DFT results

crystal  system  method  remark  result
clean TiN(100) surface  reaction Ru(tmm)(CO)3 → Ru(tmm)(CO)2* + CO* (Ru(tmm)(CO)3 = tricarbonyl(trimethylenemethane)ruthenium) at a full inhibitor layer of 1,3-diisopropylimidazol-2-ylidene (bound by IiPr → C9H15N2* + ½ H2; 1.7 per nm²), 1.78 nm² cell  optB88-vdW//r²SCAN+rVV10  not checked against measurements; from a constrained structure, not a true saddle  transition-state energy relative to the separated reactants 0.06 eV; shift of the transition-state energy by the inhibitor, inhibited less uninhibited surface, each at its best site 0.63 eV
bare Cu(111)  reaction [C5H7O2]* + Ru(chd)(CO)3 → [C5H7O2]Ru(chd)(CO)2* + CO (Ru(chd)(CO)3 = tricarbonyl(1,3-cyclohexadiene)ruthenium) at a full inhibitor layer of acetylacetone (enol) (bound by Hacac → C5H7O2* + ½ H2; 2.7 per nm²), less one molecule per cell,, 1.48 nm² cell, gas at 10 Pa  transition-state theory on optB88-vdW//r²SCAN+rVV10  not checked against measurements; from a constrained structure, not a true saddle; with estimated vibrations  decadic logarithm of the rate coefficient in s⁻¹ for reaction out of the adsorbed state at 250 °C 2.0
clean a-HfO₂ surface  reaction Hf(NMe2)4 → Hf(NMe2)3* + NMe2* (Hf(NMe2)4 = tetrakis(dimethylamido)hafnium) at a full inhibitor layer of aniline (bound by aniline → C6H6N* + H*; 1.7 per nm²), less one molecule per cell,, 1.19 nm² cell  HSE06-D3(BJ)//r²SCAN+rVV10  not checked against measurements; from a constrained structure, not a true saddle; one patch of a glass that a learned potential made; the constraint may raise the top; the reference layer relaxed to a lower form  transition-state energy relative to the separated reactants -2.31 eV; ETS − EIS, with the adsorbed state as initial state (IS) 1.02 eV; shift of the transition-state energy by the inhibitor, inhibited less uninhibited surface, each at its best site 1.34 eV
amorphous SiO2 with 4.1 OH per nm²  reaction O-H* + MoO2Cl2 → O-MoO2Cl* + HCl at a full inhibitor layer of phenylphosphonic acid (bound by PhPO3H2 + OH* → PC6H6O3* + H2O; 3.4 per nm²), less one molecule per cell,, 1.45 nm² cell, gas at 10 Pa  transition-state theory on ωB97M-V//r²SCAN+rVV10  not checked against measurements; one patch of a glass that a learned potential made; the slab has a lower form; with estimated vibrations  log10 of the net rate per site in s⁻¹ at 250 °C, ignoring competing reactions -0.8; log10 of the net rate per site in s⁻¹ at 400 °C, ignoring competing reactions -0.5; log10 of the net rate per site in s⁻¹ at 550 °C, ignoring competing reactions -0.6
bare W(110) slab  reaction C6H13F3NSi* → C3H4F3* + C3H9NSi* at a full inhibitor layer of (dimethylamino)dimethyl(3,3,3-trifluoropropyl)silane (bound by SiMe2(C2H4CF3)(NMe2) → SiC6H13NF3* + CH3*; 1.3 per nm²), 1.48 nm² cell  transition-state theory on rev-vdW-DF2//r²SCAN+rVV10  r2SCAN+rVV10 missed its lab check on layers' densities and losses; with estimated vibrations  Arrhenius activation energy of the forward reaction at 250 °C 0.67 eV; decadic logarithm of the rate constant for the forward step in s⁻¹ at 250 °C 6.8; log10 of the site-normalised forward rate (s⁻¹) at 250 °C, reverse step neglected 6.8
ruthenium (0001) surface with an ordered (2×2) oxygen adlayer in hcp hollows at 1/4 monolayer coverage  reaction Hf(OtBu)4 → C16H35HfO4* + H* (by C-H scission, on the surface's metal atoms; Hf(OtBu)4 = tetrakis(tert-butoxo)hafnium), 1.76 nm² cell  r²SCAN+rVV10  -  C–H separation at the saddle point for the bond that breaks 1.58 Å; lower bound on ν_imag of the transition state 964 cm^-1